Computed values

When MgZnGe2O6 (R3) is calculated with r²SCAN+rVV10, the lowest zone-centre optic mode frequency (negative when imaginary) is 142.9 cm⁻¹. When NbRu2Al (P4/mmm) ([110]–[001] shear strain: +6.75%) is calculated with PET-OMAD-S (machine-learned potential), the lowest zone-centre optic mode frequency (negative when imaginary) is 161.2 cm⁻¹. When an ultrathin sheet of GaTe is calculated with SevenNet-l3i5+D3(BJ) (machine-learned potential), the lowest zone-centre optic mode frequency (negative when imaginary) is 29.50 cm⁻¹. We ran PET-MAD-S 1.6 (machine-learned potential) on InAlSb2 (P3m1) (+1.5% uniaxial strain along [11-20]) and found that its lowest zone-centre optic mode frequency (negative when imaginary) is 41.29 cm⁻¹. When Ta2RuN3 (P-6) is calculated with MACE-MPA-0 (machine-learned potential), the lowest zone-centre optic mode frequency (negative when imaginary) is -74.16 cm⁻¹. We ran MACE-MPA-0 (machine-learned potential) on TaTi2CN2 (P3m1) and found that its lowest zone-centre optic mode frequency (negative when imaginary) is 100.3 cm⁻¹. We ran PBE on HfZrC2 (P4/mmm) (-3% uniaxial strain along [100]) and found that its lowest zone-centre optic mode frequency (negative when imaginary) is 179.5 cm⁻¹. When cooperite (PtS) is calculated with GFN1-xTB (tight binding) (remark: doubtful: it relaxed to a cell whose proportions differ from the given one's by over 8%), the lowest zone-centre optic mode frequency (negative when imaginary) is 76.12 cm⁻¹. We ran MACE-MPA-0 (machine-learned potential) on LaIr3Ge2 (P6/mmm) and found that its lowest zone-centre optic mode frequency (negative when imaginary) is 45.10 cm⁻¹. We ran r2SCAN on AgGaTe2 (I-42d) and found that its lowest zone-centre optic mode frequency (negative when imaginary) is 30.32 cm⁻¹. When hexagonal NiS ((0001) biaxial strain, ε = -1%) is calculated with MACE-MPA-0 (machine-learned potential), the lowest zone-centre optic mode frequency (negative when imaginary) is 82.55 cm⁻¹. When CaHgBiF (P4/nmm) is calculated with PET-MAD-S 1.6 (machine-learned potential) (remark: doubtful: it relaxed to a cell whose proportions differ from the given one's by over 8%), the lowest zone-centre optic mode frequency (negative when imaginary) is -36.19 cm⁻¹.